DFT results

With DFT-r2SCAN, we obtain for a neutral Pd-on-Mo antisite in MoPd5 [Cmmm] (36-atom cell, Mo-rich) a defect formation enthalpy ΔHf of -0.24 eV.
With vdW-DF2, we obtain for a neutral Ba monovacancy in BaAlSiF [P4/nmm] (32-atom cell, from the pure elements) (remark: doubtful) a defect formation enthalpy ΔHf of 4.18 eV.
Calculations on neutral Zn on the Mg site (site 2 of 3) in Mg₃Cd₃Zn₂O₈ [Amm2] (32-atom cell, from the pure elements) with DFT-r2SCAN (remark: doubtful: it includes the strain energy of another functional's geometry) yield a defect formation enthalpy ΔHf of 2.83 eV.
Calculations on a neutral Mg monovacancy in BaMgS₂O₈ [R-3] (48-atom cell, from the pure elements) with DFT (LDA) (remark: doubtful: it includes the strain energy of another functional's geometry) yield a defect formation enthalpy ΔHf of 11.02 eV.
Calculations on a neutral N monovacancy (site 1 of 2) in Sc₂N [R-3m] (24-atom cell, N-rich) with r2SCAN+rVV10 yield a defect formation enthalpy ΔHf of 5.15 eV.
Calculations on a neutral Ga monovacancy (site 2 of 4) in Ga₄N₃As [Pm] (32-atom cell, from the pure elements) with DFT-HSE06 (remark: doubtful: it includes the strain energy of another functional's geometry) yield a defect formation enthalpy ΔHf of 3.00 eV.
Calculations on a neutral interstitial F atom in In₃Al₂N₃As₂ [Cm] (30-atom cell, from the pure elements) with DFT-HSE06 (remark: doubtful: it includes the strain energy of another functional's geometry) yield a defect formation enthalpy ΔHf of -2.48 eV.
With DFT-PBEsol, we obtain for a neutral Ga vacancy (site 1 of 2) in InGa3N2As2 [Cmm2] (32-atom cell, from the pure elements) a defect formation enthalpy ΔHf of 1.14 eV.